Task: estimate the r²SCAN ΔSCF on r²SCAN+rVV10 geometries result for a surface Al atom (bonded to 3 O, and to As of the adsorbate; 0.2 Å above the adsorbate-free surface's top heavy atom) beside intact adsorbed AsH3 on bare α-Al2O3 (0001) substrate (coverage = 0.73/nm2) (remark: its lab check passed, but had no case like this).
Answer: core-level Al 2p3/2 binding-energy shift (relative to the substrate's own line) -0.19 eV, initial-state part of the Al 2p3/2 shift (relative to the substrate's own line) -0.41 eV and final-state (screening) part of the Al 2p3/2 shift (relative to the substrate's own line) 0.22 eV